First-principles data

Within scalar-relativistic PBE0, the isolated neutral Sb–Au diatomic system (lowest-energy state found, with respect to the isolated atoms) (remark: not checked against measurements) is found to have an interatomic potential at 0.4 Å of 8687.5 eV, an interatomic potential at 0.45 Å of 6059.0 eV, an interatomic potential at 0.5 Å of 4377.1 eV, an interatomic potential at 0.6 Å of 2452.4 eV, an interatomic potential at 0.7 Å of 1417.3 eV and an interatomic potential at 0.8 Å of 842.5 eV.
the Al-for-Hf substitution at a (011)-plane 90° domain wall with head-to-tail polarization in the Pca2_1 phase of Hf₀.₅Zr₀.₅O₂ (a twin that exchanges b and c, by the operation (a,c,b), cations ordered in planes that alternate along a, charge -1, defect at (0, 0, 0) of the non-polar parent's cell, one defect per 75 Å² of wall) was studied in PBEsol on r2SCAN+rVV10 geometries (remark: not checked against measurements; the periodic cell distorts the wall's potential step; the wall slides freely from some places; uncorrected for its images' field, which can attract the wall), where its defect binding energy at the domain wall, where positive values favour binding equals 0.251 eV.
vacancy-compensated Gd-doped HfO₂ (monoclinic, P21/c) with 12.5% Gd on cation sites and 3.12% vacancies on O sites (fully relaxed, single Hf₂₈Gd₄O₆₂ SQS) was studied in r²SCAN (remark: not checked against measurements), where its pseudocubic lattice parameter, shortest axis equals 5.168 Å, its intermediate pseudocubic lattice parameter equals 5.215 Å and its longest pseudocubic lattice constant equals 5.329 Å.
Within RPBE, O diffusion along the Σ13 (510)[001] symmetric tilt grain boundary in bcc Mo (remark: the same calculation in r2SCAN missed its lab check) is found to have an Em of interstitial O along [001] of 0.58 eV and an Em of interstitial O along [15̄0] of 2.23 eV.
Within r2SCAN+rVV10, monoclinic Hf₀.₅Zr₀.₅O₂ of space group P21/c doped with La at a 6.25% cation-site fraction and F at a 3.12% anion-site fraction (fully relaxed, single Hf₁₅Zr₁₅La₂O₆₂F₂ SQS) is found to have a density (ρ) of 7.820 g/cc and an effective polar-mode frequency of 330 1/cm.
Within binary-encounter-Bethe (BEB) theory on Hartree-Fock orbitals with an ωB97M-V threshold, gaseous Pt(cod) (name: (1,5-cyclooctadiene)platinum) (remark: not checked against measurements; Hartree-Fock's electronic state may differ from DFT's) is found to have a Maxwellian-averaged ionization rate coefficient at an electron temperature of 2 eV of 1.3e-15 m³/s, a Maxwellian-averaged ionization rate coefficient at an electron temperature of 3 eV of 8.1e-15 m³/s, a Maxwellian-averaged ionization rate coefficient at an electron temperature of 5 eV of 4.4e-14 m³/s and a Maxwellian-averaged ionization rate coefficient at an electron temperature of 10 eV of 2e-13 m³/s.
one Al atom on suspended single-layer 1H-MoTe₂ with two vertically aligned Te vacancies, one per face was studied in HSE06+rVV10 on r2SCAN+rVV10 geometries (remark: the same calculation in r2SCAN+rVV10 missed its lab check; may not be converged), where its energy at the top of the pass-through barrier, relative to the atom far from the sheet equals -3.06 eV and its energy relative to an adatom on the pristine sheet at the transition state for passing through equals -1.31 eV.
Within LAK on r2SCAN geometries, a Zn atom (bonded to 4 O; 3.92 Å from the defect) at an O vacancy (charge +2; the missing O was bonded to 4 Zn; nearest metals Zn at 1.9 Å, Zn at 2.3 Å, Zn at 2.3 Å, Zn at 2.6 Å and Zn at 3.1 Å) in amorphous In-Zn-O with In:Zn = 1:5 (remark: such values missed their lab check; a learned potential made the glass; the sign means little, as η is near 1) is found to have a ⁶⁷Zn quadrupolar coupling constant C_Q of -18.8 MHz.
Within ωB97M-V/C-PCM//B3LYP-D4, the breaking of the In-O bond in a cluster model of In₂O₃, In(OH)F(H₂O)-OIn(OH)₂(H₂O), on reaction with OH⁻ in the aqueous phase (hydrolysis reaction, 3 additional explicit waters, etchant concentration 1 mol/L) (remark: this method missed its lab check; the metal has fewer neighbors than in many solids, so may react far more easily than its film; the metal may hold too few waters; ωB97M-V's barriers on metals are below measured ones; forms with a further bridge, which can be much lower, were left out) is found to have a ΔG‡(25 °C, largest rise from reactants or any earlier minimum) of 37.6 kJ/mol and a base-10 logarithm of the per-bond Eyring rate in s⁻¹ at 25 °C and an etchant concentration of 1 mol L⁻¹ of 6.2.
Within optB88-vdW//r2SCAN+rVV10, the reaction [C6H17N2Si]* + HfI4 → I* + [C6H17N2Si]HfI3* at a full inhibitor layer of bis(dimethylamino)dimethylsilane (bound by SiMe2(NMe2)2 → SiC6H17N2* + ½ H2; 1.9 per nm²) on pristine Ru(0001) (in-plane cell area 1.57 nm²) (remark: not checked against measurements) is found to have an adsorbed-product state energy with respect to the isolated reactants of -1.22 eV.
An iron interstitial defect (Feᵢ) in GaN (lowest-energy state along the hop path) was studied in DD-r2SCAN (remark: not checked against measurements), where its relaxation volume for q = +2, EF at the VBM equals 13.3 Å^3 and its trace of the relaxation volume tensor for q = +2, EF at the CBM equals 25.4 Å^3.
Within HSE06 on r2SCAN+rVV10 geometries, cerium-doped Hf₀.₂₅Zr₀.₇₅O₂, antipolar orthorhombic phase (Pbca), dopant concentration 3.12% of cation sites (fully relaxed, single Zr₂₄Hf₇CeO₆₄ SQS) (remark: not checked against measurements) is found to have a shift of the highest occupied level from its position in the polar Pca2_1 phase, using anion alignment of -0.12 eV and a CBM relative to the polar Pca21 phase's CBM, anion-aligned of -0.01 eV.
NH₂-covered Mo/Si-terminated tetragonal MoSi₂(110) (slab cell with a surface area of 1.25 nm²) was studied in r2SCAN+rVV10//rev-vdW-DF2 (remark: not checked against measurements), where its E_f per adsorbate at 0.8 nm⁻² (average, referenced to NH₃(g) and H₂(g)) equals -0.91 eV, its E_f per adsorbate at 3.2 nm⁻² (average, referenced to NH₃(g) and H₂(g)) equals -0.77 eV, its E_f per adsorbate at 5.6 nm⁻² (average, referenced to NH₃(g) and H₂(g)) equals -0.60 eV, its E_f per adsorbate at 7.2 nm⁻² (average, referenced to NH₃(g) and H₂(g)) equals -0.59 eV and its E_f per adsorbate at 8.8 nm⁻² (average, referenced to NH₃(g) and H₂(g)) equals -0.55 eV.
Within r2SCAN+rVV10, the etch step (*O)2SiF2 + NH3(g) → (*O)SiF2(NH2) + *OH (NH3 breaking the Si-O back bond; once the site has reacted with 1 HF) on amorphous SiO₂ with a surface OH density of 4.1 nm⁻² (at the Si atom initially bonded to two F (1.57, 1.58 Å) and two O (1.59, 1.61 Å), 1.59 Å bond cleaved, 1.45 nm² surface cell) (remark: one patch of a glass that a learned potential made; one site of one small amorphous model; other bonds change too; the saddle covers only part of the step; the surface is metastable, as it has a lower form) is found to have a Si-N distance at the transition state (a bond that the reaction forms) of 1.80 Å, a O-H distance at the transition state (a bond that the reaction forms) of 1.97 Å, a scissile N–H bond length in the transition structure of 1.03 Å and a scissile Si–O bond length in the transition structure of 3.27 Å.
electron-impact ion-pair formation from gas-phase BiOCl giving BiCl⁺ and O⁻ was studied in CCSD(T)//ωB97X-D3(BJ) (remark: not checked against measurements), where its thermochemical threshold at 0 K equals 10.29 eV.
Within rev-vdW-DF2, Ag-doped Al(111) (one substitutional Ag in the topmost layer) is found to have a height of Ag relative to the top atomic plane of the clean surface of 0.00 Å, an Ag off-centering distance of 0.01 Å, a r(Ag–nearest Al) of 2.85 Å, a Bader effective charge of Ag of -0.86 e and a maximum host-atom displacement of 0.06 Å.
Within r²SCAN, an interstitial H2O (molecular or as 2 OH) in a-In-Ga-Zn-O with In:Ga:Zn = 1:1:2 (charge 0, as two hydroxyls, with O bonded to Ga at 1.86 Å, In at 2.21 Å, and O bonded to Zn at 1.96 Å, Zn at 2.11 Å, In at 2.22 Å) (remark: a learned potential made the glass) is found to have a highest harmonic frequency from a partial Hessian of the defect atoms only of 3261 1/cm and a mean QTAIM charge of those O atoms of -1.29 e.
the neutral aqueous hydrolysis of SiH(SiH₃)₂-H (a molecular model of silicon) at the Si–H bond (associative route in pure H₂O, 3 explicit waters in addition to the reactants) was studied in PBE0-D3(BJ)/SMD//B3LYP-D4 (remark: this method missed its lab check; in ωB97M-V/SMD it lies below a neighboring minimum, so is no barrier from that side), where its ΔG‡(TS1) relative to separated reactants (Si–O formation + 2 H transfers, 25 °C) equals 114.0 kJ/mol.
HCO adsorbed on Ir(111) with a precoverage of 3.9 CH nm⁻² (slab cell with a surface area of 1.03 nm²) was studied in rev-vdW-DF2, where its shortest adsorbate-to-substrate C–Ir bond distance equals 1.95 Å, its shortest adsorbate-to-substrate O–Ir bond distance equals 2.20 Å, its C–H bond distance in the adsorbate equals 1.11 Å and its C–O bond distance in the adsorbate equals 1.26 Å.
Within r2SCAN+rVV10, (2,4-dimethylpentadienyl)(ethylcyclopentadienyl)ruthenium adsorbed on bare TiN(100) (molecularly adsorbed at 0.86 per nm²) is found to have a shortest C(adsorbate)-Ti(surface) bond length of 3.00 Å and a largest Ru-C bond length change upon adsorption of 0.017 Å.
A gadolinium-on-indium substitution (Gd_In) in bixbyite In₂O₃ in Ia3̄ (24d Wyckoff site with 6 oxygen neighbors, average site–O distance 2.19 Å) was studied in DD-RSH-CAM (remark: this charge state isn't settled), where its shortest Gd–O separation, defect charge +2 equals 2.23 Å, its off-center displacement of Gd (charge state +2) equals 0.18 Å, its shortest Gd–O separation, defect charge 0 equals 2.24 Å and its off-center displacement of Gd (charge state 0) equals 0.02 Å.
a shorted capacitor of wurtzite AlN (0001) between Ta-ended TaC(111) electrodes (8 cation planes thick, rock-salt TaC strained to fit the film, abrupt single-domain model) was studied in LDA on r2SCAN+rVV10 geometries (remark: not checked against measurements), where its electric field in the film perpendicular to the interfaces (positive in the polarisation direction) equals -4.5 MV/cm.
Within ωB97M-V//ωB97X-D3(BJ), the gas-phase dissociative electron attachment e⁻ + MoCl2(NCMe) → MoCl2⁻ + MeCN (NCMe: acetonitrile) (remark: not checked against measurements) is found to have a thermochemical threshold at 0 K of -0.78 eV.
AlMe3 adsorbed on a free monolayer of MoS2, with one top S in 16 missing (molecularly adsorbed at 0.72 per nm²) was studied in r2SCAN+rVV10 in VASP (remark: not checked against measurements), where its adsorption energy relative to ½ Al2Me6 equals -0.09 eV.
An H atom (neighbours Ga at 1.59 Å (which has 3 O), In at 2.36 Å (4 O); nearest O at 2.55 and 2.58 Å) at an O vacancy holding one H (charge +1; as H on metal; the missing O was bonded to 2 In, 1 Ga and 1 Zn; nearest metals Ga at 1.8 Å, Zn at 2.2 Å, In at 2.6 Å, In at 2.8 Å and Ga at 3.3 Å) in InGaZnO₄ quenched into the amorphous state at 270 K ps⁻¹ was studied in r²SCAN (remark: such values missed their lab check, which had only other elements; a learned potential made the glass), where its ²H quadrupole coupling constant C_Q equals 0.066 MHz and its asymmetry parameter of the nuclear quadrupole interaction equals 0.14.
interstitial F in non-crystalline In-Ga oxide of metal ratio In:Ga = 1:5 (site where it relaxes to a fluoride ion in the -1 charge state, F coordinated to Ga (1.99 Å) and In (2.20 Å), Fermi level at the CBM, relative to ½F₂) was studied in r²SCAN (remark: a learned potential made the glass; not checked against measurements; one site in one model), where its E_form, charge state -1 equals -3.68 eV.
Within rev-vdW-DF2, an ordered monolayer of the phosphonic acid C12H24F3O3P (R-PO(OH)2 → RPO3H* + ½ H2, R = 12,12,12-trifluorododecyl) on bare W(110) (3.54 molecules per nm², 1 per cell) is found to have a number of gauche defects in the tails of 0 per cell, a number of adsorbate–surface bonds averaged over the molecules of 2 per molecule and a mean O_ads–W_surf bond length of 2.15 Å.
Within LC-ωPBE-D3(BJ)/SMD//B3LYP-D4, the aqueous-phase HF attack that cleaves the Sn–O bond of the Sn-silicate model cluster Sn(OH)₃-OSi(OH)₃ (explicit solvation by 3 extra H2O, etchant conc. 1 M, alternate mechanism to the lowest found, via initial addition of the new ligand to the metal) (remark: this method missed its lab check; the metal has fewer neighbors than in many solids, so may react far more easily than its film; the metal may hold too few waters; ωB97M-V's barriers on metals are below measured ones; forms with a further bridge, which can be much lower, were left out) is found to have a ΔG‡(25 °C, largest rise from reactants or any earlier minimum) of 49.5 kJ/mol.
The reaction Si-CH3 + H2S → Si-SH + CH4 of one molecule with one Si-CH3 bond in hydrogenated amorphous SiCN with 39 atomic percent hydrogen (simulated as Si₃₆N₂₂C₂₈H₅₄) (one representative site, d(Si–C) = 1.86 Å, attacked Si bound to 2 N + 2 C, leaving C to 3 H + 1 Si, ∠Si–C–X = 110°, 111°, 112°) was studied in r2SCAN on r2SCAN+rVV10 geometries (remark: barely checked against measurements; the glass is a bond-switching model; probably about 0.2 eV too low, to judge by coupled cluster on molecules), where its ΔE‡ (relative to the separated gas molecule and glass) equals 2.36 eV and its activation energy relative to the molecule's lowest-energy state next to the bond equals 2.27 eV.
An O atom (neighbours Ga at 1.85 Å (which has 4 O), Ga at 1.96 Å (5 O), Zn at 2.08 Å (5 O), In at 2.19 Å (5 O)) in amorphous phase of In-Ga-Zn-O with 1:2:1 cation stoichiometry (pristine structure from quench run 2, 1 eV line broadening, absolute energy scale set by the measured peak of ZnO) was studied in LAK with a full core hole on r2SCAN geometries (remark: not checked against measurements; a learned potential made the glass), where its cross section at the 1st of 3 maxima in the O K-edge NEXAFS spectrum equals 1.11 Mb, its O K-edge XAS peak cross-section (peak 2 of 3) equals 0.78 Mb and its O K-edge XAS peak height (absolute cross section, 3rd of 3 peaks) equals 0.69 Mb.
the gas-phase ion-pair formation e⁻ + GaMe3(NCMe) → GaMe3⁻ + MeCN⁺ + e⁻ (NCMe: acetonitrile) was studied in B2GP-PLYP-D3(BJ)//ωB97X-D3(BJ) (remark: not checked against measurements), where its thermochemical threshold at 0 K equals 12.73 eV.
Within rev-vdW-DF2//r2SCAN+rVV10, the reaction Zn* + 2 F* + Al(CH3)3(g) → ZnF(CH3)(g) + AlF(CH3)2(g) at the added Zn atom (originally bonded to 5 F) on ZnF₂(110) with a single extra ZnF₂ formula unit (1.65 nm² slab cell) (remark: r2SCAN+rVV10 missed its lab check on which materials etch) is found to have an overall reaction energy per removed atom of 0.23 eV.